Simulation summary

- a-InGaZnO (In:Ga:Zn = 1:3:2), O atom (bonded to 2 Ga and 1 Zn; 3.36 Å from the defect) at an O vacancy (charge 0; the missing O was bonded to 1 In, 2 Ga and 1 Zn; nearest metals In at 1.6 Å, Ga at 2.0 Å, Zn at 2.1 Å, Ga at 2.2 Å and Zn at 3.6 Å): DFT-r2SCAN (remark: such values missed their lab check; a learned potential made the glass) C_Q (e²qQ/h) of ¹⁷O 3.66 MHz, asymmetry η$_{Q}$ of the quadrupole coupling tensor 0.36
- rutile germania [P4$_{2}$/mnm, No. 136], As–Ga defect pair (As$_\text{Ge}$–Ga$_\text{Ge}$), charge 0: DFT-r2SCAN (remark: such values missed their lab check) initial-state O 1s core-level binding-energy shift relative to the perfect crystal, averaged over 2 atoms 1.2 Å from the defect center 0.08 eV, oxygen 1s initial-state chemical shift in binding energy, referenced to the perfect lattice and averaged over the 2 atoms in the lower-valued of 2 distinct sets lying 2.4 Å from the centre of the defect -0.40 eV, initial-state ΔE$_{B}$(O 1s) w.r.t. perfect crystal (avg. of 2 atoms at r = 2.4 Å from defect center, higher-valued of 2 site types at this r) 0.38 eV, initial-state O 1s core-level binding-energy shift relative to the perfect crystal, averaged over 2 atoms 3.1 Å from the defect center 0.53 eV, initial-state O 1s core-level binding-energy shift relative to the perfect crystal, averaged over 2 atoms 3.2 Å from the defect center -0.57 eV, initial-state O 1s core-level binding-energy shift relative to the perfect crystal, averaged over 2 atoms 3.6 Å from the defect center 0.01 eV
- hexagonal gallium(III) nitride, Cd–vacancy defect pair (Cd$_\text{Ga}$–Vac$_\text{Ga}$), net spin 2 μB at charge 0 and 3 μB at charge -1, in a metastable form at charge 0: DD-r2SCAN (remark: the same atoms are lower as another defect; may be a broken-symmetry spin state; the spin is unsure) (0/-1) CTL above the VBM 1.36 eV, (0/-1) CTL below the CBM 2.33 eV
- clean h-La$_{2}$O$_{3}$(0001) surface, F atom (bonded to Mo, and to 2 La of the surface; one of 2 alike) of intact adsorbed MoF6, coverage 0.83 per nm²: r2SCAN ΔSCF on r2SCAN+rVV10 geometries (remark: not checked against measurements; partly dissociated, with a bond stretched by over 18%; at best metastable, as a reacted form is lower; a bond of the surface opens) initial-state component of the F 1s binding energy shift with respect to F bound to Mo in gaseous MoF$_{6}$ -2.92 eV